Simulation summary

[r2SCAN+rVV10] boron monoselenide (BSe) [P63/mmc], (0001) surface: ionisation potential from a semi-local functional = 4.94 eV, CBM depth below vacuum (semi-local functional) = 3.42 eV
[r2SCAN] zirconium nitride Zr19N20 [I4/m]: bulk elastic modulus = 251 GPa
[r2SCAN] Sn4HfMg4GeF30 [P1]: theoretical density = 4.15 g/cm^3, formation energy ΔEcp relative to the most competing phases = 37 meV atom⁻¹, energy of cohesion = 4.60 eV per atom
[HSE06] Cu2BeSnSe4 [I-4]: net magnetization = 0.00 μB per atom
[r2SCAN] perovskite lanthanum rhodium oxide, (121) surface: surface formation energy = 1.52 J/m^2
[r2SCAN+rVV10] Mg2SnSiP4 [I-4], (110) surface: surface formation energy = 0.96 J/m^2
[r2SCAN+rVV10] Al9Mg2LiSb8Te4 [I222]: theoretical density = 4.13 g/cm^3, formation energy ΔEcp relative to the most competing phases = 44 meV atom⁻¹, energy of cohesion = 3.40 eV per atom
[r2SCAN] Zn3(BO3)2 [R-3c], (11-26) surface: surface formation energy = 0.41 J/m^2